Calculated properties

Crystal  Symmetry  Case  Theory  Remark  Result  measured
WMoS2Se2  Cm  sheet, 2 layers  DFT (LDA)  -  hole eff. mass (directional harmonic avg.) 1.218 m_0  -
CoCu5S8  R-3m  -  DFT (r2SCAN)  -  N(E) within ~0.4 eV of EF 0.699 states/eV per atom; ΔH_mix relative to Co3S4 (Fd-3m) and Cu3S4 (Fd-3m) -43.38 meV/atom  -
TaCrMoC3  P3m1  V substituting for Ta, under +1% of biaxial strain in the (0001) plane, 25% V  DFT (PBE)  -  lattice parameter a 3.124 Å; length of lattice vector c 7.251 Å; avg. dopant–NN distance (6 neighbors) 2.173 Å; ΔV_atom/V_atom -0.429 %  -
C40 VSi2  P6422  (0001) surface, 12.6 Å film  DFT (r2SCAN)  doubtful  E_vac − EF 4.06 eV  VSi2 (P6222): work function = 3.2 eV (298 K)
CuInSe2  P-4m2  neutral Cu interstitial, 32-atom cell  DFT (PBE)  -  calculated energy gap between occupied and unoccupied states 0.000 eV  -
NaMo3Se3  P63/m  (0001) surface, 6.7 Å film  DFT (PBEsol)  -  E_vac − EF 4.25 eV  -
PbSn2La  P4/mmm, #123  -  DFT (PBE)  -  longitudinal wave velocity of the polycrystalline aggregate 3.172 km s⁻¹; aggregate shear-wave velocity VS 1.701 km s⁻¹; Debye temperature (elastic) 184.2 K  -
BiSb5Se3Te6  Cm, #8  isolated sheet, 2 layers thick  PBE+D3(BJ)  -  valence band maximum below the vacuum level 4.79 eV  -